DFT results

crystal & space group & case & theory & remark & result \\
\hline
zinc blende Al0.75Sc0.25N with Ca on 2.08% of the cation sites and Si on 2.08% of the cation sites & - & stress-free, one quasi-random Al34Sc12SiCaN48 cell & HSE06 on r2SCAN+rVV10 geometries & this method missed its lab check & computed band gap (counting any defect levels) 3.55 eV \\
interstitial carbon near the 4H-SiC(0001)/Al2O3 interface & - & interface 2, 4H-SiC(000-1) (C face) against a-Al2O3, site 4.0 Å into the Al2O3, nearest neighbours 1 Al + 2 O for charge +2 and 5 Al for charge -4 & HSE06 & one site in one model; a metastable level; not converged with the cell's size; this method missed its lab check; includes rebonding & vertical transition level for charge +2 to +1 above the VBM of 4H-SiC 3.12 eV; E_rel (q: +2 → +1, after the vertical transition) 2.03 eV; mass-weighted atomic displacement on charge capture or emission, ΔQ (+2/+1) 7.1 amu^½ Å \\
fluorinated wurtzite ZnO(0001), with 5.6 bridging F per nm² & - & etch step *ZnF + *O + HF(g) + HF(g) → *ZnF-F + *O-H + HF(g), where F is shared with Zn and Zn (HF splitting its H-F bond over ZnF and O, with a second HF as the proton's relay), at a site with one O that starts bonded to Zn at 1.95, Zn at 2.01, Zn at 2.04 and Zn at 2.05 Å, 1.08 nm² cell & r2SCAN+rVV10 & the polar slab has an unscreened field & interatomic distance between the newly bonded Zn and F atoms in the product 2.11 Å; interatomic distance between the newly bonded O and H atoms in the product 0.97 Å \\
MgZnO2 (Pmc21) with W on 12.5% of the Mg sites (2.6×10²¹ cm⁻³) & - & ordered alloy, periodic array of neutral dopants, at the undoped r2SCAN lattice, no spin-orbit coupling & LAK on r2SCAN geometries & not checked against measurements; the host is distorted throughout the cell & computed band center of the lowest spin-majority impurity band in the band gap, measured from the valence band maximum 1.80 eV; computed bottom of the lowest majority-spin impurity band in the gap, above the valence band edge 1.42 eV; computed E_top − E_VBM of the lowest majority-spin in-gap impurity band 1.95 eV; electron filling of the lowest-lying majority-spin impurity band within the bandgap 100 %; localisation on the W atom of the lowest majority-spin in-gap impurity band 24 %; share of the lowest majority-spin impurity band in the gap residing on W's neighboring atoms 19 % \\
Ta2AlC & No. 194 & Zn_Ta defect & r²SCAN & - & magnetic moment on the Zn atom 0 μB; relaxation volume ΔV_rel -0.4 Å^3; d_min(Zn-C) 2.33 Å; d_min(Zn-Al) 2.69 Å \\
a-In-Hf-O (In:Hf = 5:1) containing an H_i defect & - & charge -1, hydroxyl O bonded to Hf at 2.28 Å and In at 2.43 and 2.57 Å, next O at 2.11 Å from H & r²SCAN & a learned potential made the glass; this method's wavenumbers just missed their lab check & ν_O-H (harmonic) 3690 1/cm; r(O–H) 0.969 Å; Bader charge on H 0.56 e \\
the reaction Mo(N(CH3)2)4* → Mo(CH3NCH2)(N(CH3)2)3* + H* on Si-terminated tetragonal MoSi2(112) precovered with 4.8 H per nm² & - & 1.65 nm² cell & r2SCAN+rVV10//rev-vdW-DF2 & the same calculation in rev-vdW-DF2 missed its lab check on clean surfaces' barriers; the surface itself rearranges & activation energy (Ea) relative to the adsorbed reactant state 0.93 eV \\
InP (indium phosphide) & - & Re_In defect, total magnetic moment 1 μB for q = +1 and 0 μB for q = 0 & DD-r2SCAN & such values missed their lab check & photoluminescence linewidth at 0 K for recombination of a conduction-band electron with the defect in charge state +1 0.12 eV; free-to-bound emission linewidth at 0 K (hole capture in charge state 0) 0.11 eV \\
amorphous oxide with a metal composition of In:Ga:Zn = 5:1:6 & - & O atom (of a hydroxyl; neighbours In at 2.18 Å (which has 5 O), In at 2.22 Å (6 O), In at 2.55 Å (6 O); H at 0.971 Å; 0.97 Å from the defect) at interstitial H (charge +1; as a hydroxyl; nearest metals In at 2.6 Å, In at 2.7 Å, In at 2.7 Å, Zn at 2.9 Å and Ga at 2.9 Å) & r²SCAN & not checked against measurements; a learned potential made the glass; includes a lasting rearrangement of the glass; without the cell's charged background, about 0.2 eV higher per unit of positive charge; with the core hole its sign may differ & initial-state contribution to the O 1s binding energy shift from the average over O atoms in the defect-free film 1.11 eV; change in the atom's initial-state O 1s binding energy on introducing the defect 1.71 eV \\
GaP (gallium phosphide) & - & Mg_Ga-V_Ga complex, lowest-energy configuration for each charge state & HSE06 & not checked against measurements & formation energy relative to the unstrained crystal at -1.5% hydrostatic volume strain, charge -2, Fermi energy at the valence band edge -126 meV; formation energy relative to the unstrained crystal at +1.5% hydrostatic volume strain, charge -2, Fermi energy at the valence band edge 104 meV; formation energy shift for q = -2 at EF = EV under -2% in-plane biaxial strain on (001), energetically preferred orientation -673 meV; formation energy shift for q = -2 at EF = EV under +2% in-plane biaxial strain on (001), energetically preferred orientation -284 meV; ΔE_form (-1% strain, uniaxial stress ∥ [110], q = -2, EF at VBM, most stable orientation) -356 meV; ΔE_form (+1% strain, uniaxial stress ∥ [110], q = -2, EF at VBM, most stable orientation) -87 meV \\
aqueous conversion of [Ga(C5H7NO4)(H2O)3]⁺ (octahedral, singlet, ligand bound by 1 amine N and 2 carboxyl O) to [Ga(C5H8NO4)(OH)(H2O)2]⁺ (octahedral, singlet, ligand bound by 1 amine N and 2 carboxyl O, protonated at carboxyl O) & - & balanced by liquid water; ligand, in any protonation state: L-glutamate & r2SCAN-D4/SMD//B3LYP-D4 with no outer waters & not checked against measurements & ΔG°(25 °C) 4.7 kJ/mol \\
Hf (hafnium) & No. 194 & stretched along [10-10], otherwise unconstrained & r²SCAN & - & frequency of the softest non-translational phonon mode in a small supercell under 5% tensile strain (negative values denote imaginary modes) 0.84 THz \\